Crystal, Case, Method, Remark, Result
CHC(CH)OH on Ni(111), -, r²SCAN+rVV10//rev-vdW-DF2, the same calculation in rev-vdW-DF2 missed its lab check, "formation energy (against CH4(g), H2O(g) and H2(g)) 3.80 eV"
"cyclic adsorbate CH2CH2CHCHCH on the silicon-terminated (011) facet of RhSi (MnP-type phase, lattice constants b < a < c)", -, rev-vdW-DF2, this method missed its lab check, formation energy (against CH4(g) and H2(g)) 4.00 eV
self-trapped holes (a peroxide at charge +2) in amorphous InGaZnO4 (cooled at 270 K/ps), "on atoms within a few Å of an O site at the top of the valence band, originally bonded to Zn at 1.84 Å, Ga at 1.89 Å, Zn at 1.92 Å, Fermi level at the conduction band minimum, against the perfect film", r²SCAN, "a learned potential made the glass; not checked against measurements, and a related check on crystals missed; a single hole may be bound too weakly; one site in one model", formation energy (charge +1) 1.29 eV
cyclo[CCCHCHCHCHCHCH] on the Si termination of IrSi(011) (axis setting b < a < c), -, rev-vdW-DF2, this method missed its lab check, formation energy (against CH4(g) and H2(g)) 9.63 eV